Calculated properties

formula, system, theory, remark, "energy cost of removal at the easiest site found, with any ligands abstracted from the surface [eV]"
initially clean Nb(110) after adsorption of 9.8 Br atoms per nm², "removal of one surface atom as NbBr5(g), 0.92 nm² cell", r2SCAN+rVV10, not checked against measurements; an upper bound, 6.98
"initially bare Si(100), with buckled dimers (p(2×2)), after adsorbing 6.8 I per nm²", "removal of one surface atom as SiI4(g), 1.18 nm² cell", rev-vdW-DF2//r2SCAN+rVV10, not checked against measurements; an upper bound, 5.39
initially clean Pd(111) after adsorption of 5.1 Cl atoms per nm², "removal of one surface atom as Pd(g), 0.79 nm² cell", r2SCAN+rVV10, not checked against measurements; an upper bound; its electronic state is in doubt; r2SCAN+rVV10's magnetism here may be an artefact, 5.14
"initially bare rutile SnO2(110), after replacing 3.1 O per nm² by 2 F each", "removal of one surface atom as SnF4(g), 1.29 nm² cell", rev-vdW-DF2//r2SCAN+rVV10, not checked against measurements; an upper bound; sensitive to the slab's thickness, 5.32
initially bare MgO(100) surface at HBr coverage of 2.8 nm⁻², "removal of one surface atom as MgBr2(g), 1.41 nm² cell", rev-vdW-DF2//r2SCAN+rVV10, "not checked against measurements; a rebuilt layer, which a real surface needn't reach; an upper bound", 2.21
"a-Si2N2O bearing 1.7 NH2, 3.4 OH and 3.4 NH nm⁻², after adsorption of 3.4 HCl nm⁻²", "removal of one surface atom as NH3(g), 1.18 nm² cell", rev-vdW-DF2//r2SCAN+rVV10, "not checked against measurements; a rebuilt layer, which a real surface needn't reach; an upper bound; one patch of a glass that a learned potential made; the starting surface has a lower form", 1.26
Si0.5Ge0.5(100)-p(2×2) buckled dimers + 8.2 Br/nm² (adsorbed on the bare surface), "removal of one surface atom as GeBr4(g), 1.23 nm² cell", r2SCAN+rVV10, "not checked against measurements; a rebuilt layer, which a real surface needn't reach; an upper bound; one random arrangement of the alloy", 4.61
"F/NH-terminated β-Si3N4(0001) (6.0 F/nm², 6.0 NH/nm²) after adsorption of 1.3 HF/nm²", "removal of one surface atom as NH3(g), 1.50 nm² cell", HSE06//r2SCAN+rVV10, "not checked against measurements; a rebuilt layer, which a real surface needn't reach; an upper bound", 3.71
H-terminated 4H-SiC(0001) (one H per top Si) with 9.2 H per nm² replaced by Cl, "removal of one surface atom as SiCl(g), 0.98 nm² cell", HSE06//r2SCAN+rVV10, "not checked against measurements; a rebuilt layer, which a real surface needn't reach; an upper bound; on the hexagonally stacked one of this polytype's two terraces", 8.19
initially clean Ta(110) after adsorption of 26.1 O atoms per nm², "removal of one surface atom as TaO(g), 0.92 nm² cell", RPBE//r2SCAN+rVV10, "not checked against measurements; a rebuilt layer, which a real surface needn't reach; an upper bound", 6.09
"diamond(100)-(2×1), with one H on each dimer atom, after replacing 11.9 H per nm² by Cl", "removal of one surface atom as CCl4(g), 1.01 nm² cell", rev-vdW-DF2//r2SCAN+rVV10, not checked against measurements; an upper bound, 3.57
Ge(100)-(2×1) passivated with one H per dimer atom (two per dimer) at an adsorbed HCl coverage of 3.1 per nm², "removal of one surface atom as GeCl2(g), 1.28 nm² cell", HSE06//r2SCAN+rVV10, "not checked against measurements; a rebuilt layer, which a real surface needn't reach; an upper bound", 0.66